Computed values

With DFT-PBE, we obtain for the ditantalum silicide(101) surface [I4/mcm, no. 140] (5.8 Å film) a density of states within about 0.2 eV of the Fermi level of 0.824 states/eV per atom.
With DFT (LDA), we obtain for the CoRuV2Ge2(100) surface [Pmn21, no. 31] (9.4 Å film) a density of states within about 0.2 eV of the Fermi level of 1.047 states/eV per atom.
With DFT-PBEsol, we obtain for RbBSe3 [P21/c, no. 14] an energy of formation of -0.5 eV per atom.
Calculations on boron replacing phosphorus (B_P) in pyrite-type silicon diphosphide [Pa-3, no. 205] (1 in 16) with DFT-PBE (remark: doubtful: it includes the strain energy of another functional's geometry) yield a substitution energy of 1.7 eV.
With WC, we obtain for tungsten replacing tantalum (W_Ta) in Cd3Ta [P4/mmm, no. 123] (under +0.5% of biaxial strain in the (001) plane, 1 in 8) (remark: doubtful: it includes the strain energy of another functional's geometry) a substitution energy of 1.1 eV.
With PET-OMat-S (machine-learned potential), we obtain for PdIr3 [Pm-3m, no. 221] a shear modulus (Hill average) of 125.9 GPa, a Young's modulus (Hill average) of 329.3 GPa, a highest zone-centre vibration of the computed cell of 201.3 cm⁻¹, an energy of mixing from Pd and Ir in the Fm-3m structure of 173.4 meV/atom, a Poisson's ratio (Hill average) of 0.308 and a longitudinal speed of sound in a polycrystal of 4.848 km/s.
With BLYP, we obtain for V3TiO8 [C2/m, no. 12] (remark: doubtful: it includes the strain energy of another functional's geometry) an energy of formation of -2.7 eV per atom.
With DFT-PBEsol, we obtain for CdMg3H6F2 [Amm2, no. 38] a mean distance from H to its 3 nearest neighbours of 1.970 Å.
With DFT-PBEsol, we obtain for the NbTaO5(010) surface [P21/m, no. 11] (3.8 Å film) a mean distance to the nearest neighbour of 1.855 Å, a distance between the film's outermost nuclei of 2.234 Å and a shortest distance between two atoms of 1.808 Å.
With HSE06@PBE, we obtain for the (010) surface of NaLiSb2Se4 [Cm] (11.5 Å film) a theoretical smallest direct gap of 0.915 eV.
Calculations on ZnCdMgO3 [P3m1, no. 156] with DFT-PBEsol (remark: doubtful) yield a hole mass (harmonic mean over directions) of 1.076 m_e.
With DFT-PBEsol, we obtain for the tetragonal germania(101) surface (4.8 Å film) a theoretical smallest direct gap of 3.392 eV. In experiments on bulk GeO2 (rutile, P42/mnm), the band gap is 4.68 eV.
Calculations on the ordered In0.5Ga0.5As(11-20) surface [P3m1, no. 156] (6.2 Å film) with DFT-PBEsol yield an ionization potential of 5.2 eV.
With DFT-PBEsol, we obtain for the wurtzite aluminum antimonide(11-20) surface [P63mc, no. 186] (10.9 Å film) a theoretical smallest direct gap of 1.280 eV. Experiment gives AlSb (F-43m) a smallest direct gap of 2.22 eV (single crystal, 300 K, p-type, electroreflectance).
Calculations on neutral antisite scandium on the tantalum sublattice (Sc_Ta) in scandium tantalate [Cmmm, no. 65] (24-atom cell, from the pure elements) with LAK (remark: doubtful: it includes the strain energy of another functional's geometry) yield a defect formation energy of 3.9 eV.
Calculations on Ti2ZrHfPb4O12 [Imm2, no. 44] with DFT-r2SCAN yield a theoretical band gap of 2.7 eV.
With PET-OMAD-S (machine-learned potential), we obtain for the dhcp aluminum(0001) surface (11.8 Å film) a surface energy of 1.0 J/m². In experiments on Al (Fm-3m), the mean surface energy is 1.14 J/m² (in ultra high vacuum or helium).
Calculations on the (11-20) surface of MgZnSe2 [R3m] (4.1 Å film) with MACE-MPA-0 (machine-learned potential) yield a surface energy of 0.3 J/m².
Calculations on TiBaSi3O9 [P-6c2, no. 188] with B3LYP yield a theoretical widest gap near the Fermi level of 5.341 eV and a theoretical gap between filled and empty levels of 5.341 eV.
Calculations on a neutral S-on-Se antisite in TiMoS2Se2 [P-6m2] (24-atom cell) with PBE+D3(BJ) (remark: doubtful) yield a density of states within about 0.4 eV of the Fermi level of 0.361 states/eV per atom.
With DFT-PBE, we obtain for Al3GaSc2N6 [C2/m, no. 12] a lattice constant a of 9.500 Å, a lattice constant b of 4.326 Å, a lattice constant c of 6.031 Å, a density of 4.567 g/cm³, a mean distance to the nearest neighbour of 2.101 Å and a β of the conventional cell of 107.8 °.
With DFT-PBE, we obtain for the PtRh(110) surface [P4/mmm, no. 123] (5.8 Å film) a work function of 5.4 eV.
With DFT-PBEsol, we obtain for AlGa4PAs4 [I-4m2, no. 119] (remark: doubtful) a static permittivity of 15.
Calculations on a 2D slab of GeSb2Se2Te2 [R3m, no. 160] (1 layer) with TPSS (remark: doubtful) yield an electron affinity of 4.7 eV.